Simulation summary

L12 PtCu3 (-3% [110] uniaxial strain) was studied in rVV10, where its mean density of states in a window of roughly ±0.2 eV centred on E_F equals 0.460 states/eV per atom, its energy relative to the unstrained structure equals 6.305 meV/atom and its uniaxial stress (tension positive) equals -5.430 GPa.